Computed values

monoclinic gallium oxide, C_{O}-H_{i} pair, charge -1, on the O site with 3 Ga at 1.84 to 1.94 Å
functional: DFT (r2SCAN)
remark: such values missed their lab check
O 1s ΔBE (initial state, defective minus perfect crystal, 2-atom average at 2.6 Å from the defect center): -0.34 eV
O 1s ΔBE (initial state, defective minus perfect crystal, 2-atom average at 2.7 Å from the defect center): -0.56 eV
ΔE_B(O 1s) w.r.t. perfect bulk (initial-state approx., 1 atom, 3.0 Å from defect center): -0.86 eV
ΔE_B(O 1s) w.r.t. perfect bulk (initial-state approx., 1 atom, 3.2 Å from defect center): -0.48 eV
ΔE_B(O 1s) w.r.t. perfect bulk (initial-state approx., 1 atom, 3.3 Å from defect center): -0.28 eV
ΔE_B(O 1s) w.r.t. perfect bulk (initial-state approx., 1 atom, 3.4 Å from defect center): -0.48 eV

calcium nickel silicide CaNi2Si2 (No. 139), (111) top surface, current along [1-10], single crystal with fully diffuse surfaces
functional: r²SCAN + a Boltzmann size-effect model
remark: not checked against measurements; its bulk resistivity comes from a calculation that missed its lab check
line resistivity at 295 K (5 nm CD, aspect ratio 1): 27.4 micro-ohm cm
line resistivity at 295 K (10 nm CD, aspect ratio 1): 20.7 micro-ohm cm
line resistivity at 295 K (20 nm CD, aspect ratio 1): 17.1 micro-ohm cm

cubic boron arsenide (No. 216), point defect Fe_{i}, neutral, 2 unpaired electrons, 1e20 defects/cm³
functional: HSE06 (partly with r²SCAN force constants) + T-matrix and Boltzmann transport
remark: the same calculation in r2SCAN missed its lab check; leaves out scattering by the defect's spin or reorientation; from a small supercell, whose images affect the defect strongly
relative decrease in lattice thermal conductivity κ_L at room temperature: 91 %
1/κ_defective − 1/κ_pristine at room temperature: 6.0 m K/kW

bixbyite indium oxide, interstitial sulfur (S_{i}) diffusion, path: the lowest for long-range travel, charge +2
functional: DFT (r2SCAN)
remark: a rival form or path lies close; not checked against measurements
diffusion barrier at -1.5% volume change under isotropic (hydrostatic) strain: 1.445 eV
diffusion barrier at +1.5% volume change under isotropic (hydrostatic) strain: 1.459 eV
activation energy for migration in the most favorable orientation, (001) biaxial strain of -2%: 1.415 eV
activation energy for migration in the most favorable orientation, (001) biaxial strain of +2%: 1.573 eV
migration energy at -1% strain under uniaxial stress along [110], most favorable orientation: 1.449 eV
migration energy at +1% strain under uniaxial stress along [110], most favorable orientation: 1.395 eV